Calculated properties

DFT-r2SCAN predicts that CdSnO₂ in P4/nmm has a theoretical band gap of 1.11 eV.